Computed values

Crystal & Functional & Remark & κ$_{min}$ (Cahill-Pohl, 300 K) [W m-1 K-1] & κ$_{min}$ (Cahill-Pohl, high-T limit) [W m-1 K-1] & Longitudinal acoustic velocity [km/s] & Transverse acoustic velocity [km/s] \\
\hline
a-Al$_{18.6}$Hf$_{17.9}$O$_{63.6}$ & r²SCAN+rVV10 & a learned potential made the glass & 1.1 & 1.3 & 5.60 & 2.99 \\
amorphous Zr60Ti40 oxide & r²SCAN+rVV10 & a learned potential made the glass & 1.1 & 1.3 & 6.18 & 3.27 \\